First-principles data

| Compound | Space group | Functional | Result |
|---|---|---|---|
| USnF6 | P2/c | DFT-HSE06 | calculated minimum direct band gap 3.38 eV |
| C15H16O5 | P-1 | DFT-HSE06 | calculated minimum direct band gap 3.51 eV; calculated SOC-corrected band gap 3.47 eV |
| CrK3S4 | Fmm2 | DFT-HSE06 | calculated minimum direct band gap 1.19 eV |
| RbNa2AgF8 | P-1 | DFT-r2SCAN | calculated minimum direct band gap 0.85 eV |
| C15H11BrO | P-1 | DFT-HSE06 | calculated minimum direct band gap 2.99 eV; calculated SOC-corrected band gap 2.99 eV |
| Mn5Sn(PO4)6 | P1 | DFT-HSE06 | calculated minimum direct band gap 2.31 eV; calculated SOC-corrected band gap 1.95 eV |
| Nb6SI9 | P-1 | DFT-HSE06 | calculated minimum direct band gap 1.07 eV |
| MnTl2Br3Cl | Immm | r²SCAN+U+rVV10 | calculated minimum direct band gap 3.56 eV; calculated SOC-corrected band gap 3.24 eV |